SiGe (space group P-6m2), -0.5% biaxial strain in the (0001) plane; MACE-MPA-0 (machine-learned potential); mean atomic volume: 21.7 Å³/atom
F6MgPb (space group No. 148); r²SCAN; ΔH_f: -2.76 eV per atom